Simulation summary

Pd4Se3S5 in P3m1 by BEEF-vdW -> E_f -0.2 eV atom⁻¹
C4SiTiV2 in P3m1 by GGA-PBEsol -> density of states within about 0.2 eV of the Fermi energy 0.519 states/eV per atom